Formula & Space group & Method & Lightness (L*) & a* (CIELAB colour) & b* coordinate in CIELAB colour space & Chroma C* \\
\hline
orthorhombic V2CuZn & Pmma & r2SCAN meta-GGA & 78 & -1 & 0.00 & 1 \\